First-principles data

## Ruddlesden–Popper Sr₄Cr₃O₁₀, -0.8% biaxial strain parallel to (001)
GGA-PBEsol results
remark: not the ground state
volume: 11.6 Å³/atom